First-principles data

Cu(111)-adsorbed Si(CH3)2(OC(CH3)(CHC(CH3)(O))) by rev-vdW-DF2 => minimum bond length from adsorbed-species oxygen to surface copper 2.06 Å, minimum bond length from adsorbed-species silicon to surface copper 2.38 Å, length of the longest C-C bond within the adsorbed species 1.50 Å, length of the longest C-O bond within the adsorbed species 1.32 Å, d(O–Si) in the adsorbate 1.75 Å, length of the longest Si-C bond within the adsorbed species 1.90 Å